Simulation summary

Compound & Space group & System & Method & Remark & Result \\
\hline
Zn7MgSe8 & F-43m & Y-on-Mg substitution, an ordered alloy & r2SCAN with HSE06 band edges + a hydrogenic model with r2SCAN's band mass & the host's gap may be too narrow; this method missed its lab check & transition level above valence band (+1/0) 2.47 eV; transition level below conduction band (+1/0) 0.02 eV \\
4H-SiC & - & complex formed by an Al-on-Si substitution and an Al-on-Si substitution, on the quasi-cubic site of Si and the quasi-cubic site of Si, net spin 2 μB at charge 0 and 1 μB at charge -1, in a metastable form at charge -1 & r2SCAN meta-GGA & the spin is unsure; a lower electronic state was found; this method missed its lab check & transition level above valence band (0/-1) 0.10 eV; transition level below conduction band (0/-1) 2.51 eV \\
Aurivillius-phase Ta2Bi2SrO9 & Cmc21 & Cd-on-Ta substitution & HSE06 hybrid DFT & a charge may not be stable; the carriers may be the host's own; the host's gap is unsure & transition level above valence band (+2/+1) 0.47 eV; transition level below conduction band (+2/+1) 3.29 eV \\
monoclinic As2Se3 & P21/c & interstitial Ar & DD-RSH-CAM & the carriers may be the host's own; a lower state may be missing; the guest may have taken a host atom's site; this method missed its lab check & transition level above valence band (+2/0) 0.43 eV; transition level below conduction band (+2/0) 1.73 eV \\
zinc-blende GaSb & - & complex formed by a vacant Sb site and the H interstitial, in its lowest form at each charge & r2SCAN meta-GGA & not checked against measurements & transition level above valence band (+2/0) 0.01 eV; pressure coefficient of the transition level's height above the valence band (+2/0) -106 meV/GPa; pressure coefficient of the transition level's depth below the conduction band (+2/0) 248 meV/GPa \\
rhombohedral YOF & R-3m & Cr interstitial & DD-RSH-CAM & a lower state may be missing; less sure for a partly filled d or f shell; a charge may not be stable; the carriers may be the host's own; the host's gap may be too wide; this method missed its lab check & transition level above valence band (0/-1) 7.31 eV; transition level below conduction band (0/-1) 1.21 eV \\
Zn atom inserted into amorphous SiOCN containing 11% H & - & mean over cells' lowest sites & PBEsol on r2SCAN geometries & not checked against measurements; the glass is a bond-switching model & transition level above valence band (+2/0) 0.88 eV \\
cubic diamond (C) & - & Mg–vacancy pair, net spin 2 μB at charge -2 and 1 μB at charge -3 & DD-r2SCAN & an unsure charge correction & transition level above valence band (-2/-3) 4.35 eV; transition level below conduction band (-2/-3) 1.24 eV \\
luzonite AlGa3As4 & - & W-on-Ga substitution, an ordered alloy & G₀W₀@r2SCAN + r2SCAN relaxation energies & spin-orbit coupling matters here, and is left out; less sure for a partly filled d or f shell; not converged with the cell's size; not checked against measurements & transition level above valence band (0/-1) 1.65 eV \\
wurtzite InN & P63mc & interstitial Ag & HSE06 + a hydrogenic model with r2SCAN's band mass & an unsure finite-size correction; a lower state may be missing; less sure for a partly filled d or f shell; this method missed its lab check & transition level above valence band (+1/0) 0.68 eV; transition level below conduction band (+1/0) 0.00 eV \\
baddeleyite-type HfO2 & - & complex formed by a Ca-on-Hf substitution and the F interstitial, net spin 0 μB at charge -1 and 1 μB at charge -2 & HISS & the same atoms are lower as another defect; it has rearranged away from the named sites; one charge is never the lowest (negative U); this method missed its lab check & transition level above valence band (-1/-2) 3.26 eV; transition level below conduction band (-1/-2) 3.31 eV \\
W adatom on freestanding 1L-WS2 (2H, biaxial strain ε = +4%) & - & - & rev-vdW-DF2 & the adatom has sunk in, nearly as a split interstitial; the same atoms are lower as another defect; such values missed their lab check & transition level above valence band (+1/0) -0.14 eV; transition level below conduction band (+1/0) 1.15 eV; transition level relative to the vacuum level (+1/0) -5.88 eV; transition level above valence band (0/-1) 1.22 eV; transition level below conduction band (0/-1) -0.21 eV; transition level relative to the vacuum level (0/-1) -4.52 eV \\
hexagonal GaN & - & complex formed by a P-on-N substitution and a vacant Ga site, net spin 0 μB at charge -1 and 1 μB at charge -2 & HISS & the same atoms are lower as another defect; this method missed its lab check & transition level above valence band (-1/-2) 2.58 eV; transition level below conduction band (-1/-2) 1.48 eV \\
Al2SbAs & P-4m2 & Ta interstitial, an ordered alloy & HSE06 hybrid DFT & a lower state may be missing; spin-orbit coupling matters here, and is left out; less sure for a partly filled d or f shell; this method missed its lab check & transition level above valence band (+2/+1) 0.75 eV; transition level below conduction band (+2/+1) 0.59 eV; transition level above valence band (+1/0) 1.18 eV; transition level below conduction band (+1/0) 0.16 eV \\
HfSiO4 & I41/amd & La on Hf's site, net spin 1 μB at charge 0 and 0 μB at charge -1 & HISS & this method missed its lab check & transition level above valence band (0/-1) 0.96 eV; transition level below conduction band (0/-1) 7.25 eV \\
BN & F-43m & Cr on B's site, net spin 4 μB at charge -1 and 5 μB at charge -2 & DD-r2SCAN & - & transition level above valence band (-1/-2) 6.18 eV; transition level below conduction band (-1/-2) 0.50 eV \\